{"formula": "boron nitride", "sg": "P-6m2, no. 187", "case": "atomically thin sheet, 2-layer stack", "xc": "MS2", "remark": "doubtful", "conduction band minimum below the vacuum level [eV]": 1.05, "measured": "BN (cubic, F-43m): electron affinity = -0.3 eV"}
{"formula": "PdNiSi2(010)", "sg": "Pmmn, no. 59", "case": "9.9 Å thick film", "xc": "GGA-PBEsol", "surface energy σ [J/m²]": 1.57}
{"formula": "MgZn5O6", "sg": "Cm", "case": "Cu substituting for Zn (site 5 of 5), 1 in 15", "xc": "r²SCAN", "M_tot per cell [Bohr magnetons]": 1, "largest on-site spin moment [Bohr magnetons]": 0.660}
{"formula": "MnFeS2O8", "sg": "C2/m, no. 12", "xc": "GGA-PBE", "computed band gap E_g [eV]": 0.37}
{"formula": "Li12Cl9IBr2", "sg": "C2/m, no. 12", "xc": "GGA-PBE", "formation energy per atom [eV atom⁻¹]": -1.75}
{"formula": "magnesium tin nitride(11-20)", "sg": "R3m, no. 160", "case": "5.1 Å thick film", "xc": "GGA-PBEsol", "surface energy σ [J/m²]": 1.50}
{"formula": "Hf3Ge2", "sg": "P4/mbm", "case": "(100) surface, 7.1 Å film", "xc": "GGA-PBEsol", "surface energy σ [J/m²]": 2.39}
{"formula": "ordered Ga0.5Al0.5As0.5Sb0.5(11-20)", "sg": "P3m1, no. 156", "case": "6.2 Å thick film", "xc": "HSE06@PBE", "computed band gap E_g [eV]": 0.94}
{"formula": "GeBi2Se4", "sg": "R3m", "xc": "rev-vdW-DF2", "a-axis lattice constant [angstrom]": 4.103, "lattice parameter c [angstrom]": 39.27, "crystal density [g cm⁻³]": 7.016, "⟨d_NN⟩ [angstrom]": 2.842, "mean interlayer distance [angstrom]": 13.09}
{"formula": "Cu3Sn(0001)", "sg": "P6_3/mmc, no. 194", "case": "8.4 Å thick film", "xc": "GGA-PBEsol", "electronic density of states near the Fermi level (within about 0.2 eV) [states/eV per atom]": 0.290}
{"formula": "Ti3VCN(100)", "sg": "Imm2, no. 44", "case": "6.1 Å thick film", "xc": "GGA-PBE", "E_vac − E_F [eV]": 3.48}
{"formula": "tantalum mononitride(10-10)", "sg": "P-62m, no. 189", "case": "16.5 Å thick film", "xc": "AM05", "E_vac − E_F [eV]": 3.97, "measured": "TaN (phase not stated): work function = 4.3 eV (film, approximate, gate metal)"}